Computed values

RbLiTa2O6 (Fm-3m) (at 2.5 GPa) was studied in HSE06@PBE, where its calculated band-gap energy equals 4.02 eV.
SnZnCu₂S₄ (No. 121) ([001] axis strained uniaxially by +1.6%) was studied in DFT-PBEsol, where its calculated band-gap energy equals 0.00 eV.
Within PBE0, GeIn3SbSe7 (P3m1) (-0.75% biaxial strain in the (0001) plane) is found to have a calculated band-gap energy of 1.13 eV.
Within DFT-PBE, Al₂GaP₃ (No. 156) (in the GaAl₂As₃ lattice) is found to have a calculated band-gap energy of 1.27 eV.
Within DFT-r2SCAN, Zr₂SrPbO₆ (No. 123) (in the PbSrTi₂O₆ lattice) is found to have a calculated band-gap energy of 4.06 eV.
MnOTe (No. 44) was studied in DFT-PBEsol, where its calculated band-gap energy equals 0.00 eV.
Within DFT-PBEsol, Hg₃Mg₂SeTe₄ (No. 44) (in the Cd₂Hg₃SeTe₄ lattice) (remark: doubtful: the gap is so narrow that the bands may be crossed or inverted) is found to have a calculated band-gap energy of 0.11 eV.
NbFeCaBaO₆ (No. 216) (in the SrCaFeNbO₆ lattice) was studied in AM05, where its calculated band-gap energy equals 0.00 eV.
Within DFT (LDA), Co2Pt5RuSi8 (Cm) is found to have a calculated band-gap energy of 0.00 eV.
Ir₃V (No. 139) was studied in DFT-PBEsol, where its calculated band-gap energy equals 0.00 eV.
cubic HfSrO₃ was studied in DFT-PBEsol, where its calculated band-gap energy equals 3.69 eV. When it is measured, the band gap is 6.1 eV (cubic perovskite).
Al₂GaInO₆ (No. 8) (-3% biaxial strain parallel to (010)) was studied in HSE06@PBE, where its calculated band-gap energy equals 4.63 eV.
PbSiC2 (P-4m2) (on the lattice of SnSiC2) was studied in GW (G₀W₀@LDA), where its calculated band-gap energy equals 1.72 eV.
Ga₃As₂Sb (No. 44) (+0.75% biaxial strain parallel to (001)) was studied in DFT-PBEsol (remark: doubtful: the gap is so narrow that the bands may be crossed or inverted), where its calculated band-gap energy equals 0.03 eV.
Zn₂SSe (No. 156) was studied in DFT-PBEsol, where its calculated band-gap energy equals 1.40 eV.
AlLaSi (No. 109) was studied in DFT (LDA), where its calculated band-gap energy equals 0.00 eV.